Computed values

formula  case  functional  remark  result
adsorbed Al(CH3)2Cl on CoAl(110) (mixed Al/Co termination, CO precoverage 6.6 nm⁻²)  supercell area of 0.91 nm²  rev-vdW-DF2  -  shortest bond from adsorbate Cl to surface Al 2.46 Å; longest Al-C bond length within the adsorbate 1.95 Å; Al-Cl bond length within the adsorbate 2.34 Å
Al(CH3)2Cl adsorbed on Al-terminated Al3Ta(110) precovered with 7.2 Br per nm²  1.4 nm² cell  rev-vdW-DF2  the surface itself rearranges; the layer rearranges into a lower form than its reference; may include a further rebuilding of the surface  shortest bond from adsorbate Cl to surface Al 2.27 Å; Al-C bond length within the adsorbate 1.95 Å; Al-Cl bond length within the adsorbate 2.35 Å